Simulation summary

TiWN2 (Imm2) / DFT-r2SCAN / magnetic moment per atom: 0.0 Bohr magnetons per atom
Sr5As2S2 (C2/m) / DFT-r2SCAN / computed band gap: 0.2 eV
Sc4PtGa3 (Amm2) / DFT-r2SCAN / computed band gap: 0.0 eV
NiW2O6 (P42/mnm) / r²SCAN+U / volume per atom: 11 Å³/atom
W2N3 (Cm) / DFT-r2SCAN / magnetic moment per atom: 0.0 Bohr magnetons per atom
SnSb2O7 (C2221) / r²SCAN+rVV10 / magnetic moment per atom: 0.0 Bohr magnetons per atom
Mg6Ti8N7 (P-3m1), plane: (0 0 1), along: 1 0 0 / DFT-r2SCAN / theoretical shear strength of the (001) planes in the a direction: 2.2 GPa / shear strain γ at the maximum of the stress–strain curve: 5 %
ReIrB2 (P-6m2), no spin / DFT-r2SCAN / volume per atom: 11 Å³/atom
Al2SiTe (I-42d) / r²SCAN+rVV10 / E_form: -0.2 eV per atom
BeWN2 (R3m) / the RPA on the bulk modulus (on r²SCAN's orbitals) / bulk modulus in the random-phase approximation: 308 GPa
ScTa6Ge (Cmcm) / DFT-r2SCAN / E_form: -0.2 eV per atom
Cu8MnTa10F60 (I4/m) / r²SCAN+U (remark: the magnetic order is undecided) / largest local moment: 4.24 μB / magnetic polarization J: 0.03 T / energy change from FM to the most stable non-FM ordering: 0.0 meV per magnetic atom
Pd5Ag2Si3 (Pmc21) / DFT-r2SCAN / ρ: 9.30 g/cc / energy relative to competing phases: 52 meV per atom / cohesion energy: 4.48 eV per atom / electronic DOS g(EF): 0.17 per eV per atom
PdTe4 (C2/c) / r²SCAN+rVV10 / E_form: 0.0 eV per atom
BiCu(CO3)2 (Pna21) / r²SCAN+rVV10 / ρ: 5.24 g/cc / energy relative to competing phases: 61 meV per atom / cohesion energy: 5.18 eV per atom
NaSrP (P4/nmm), (001) surface / r²SCAN+rVV10 / ionization potential: 2.4 eV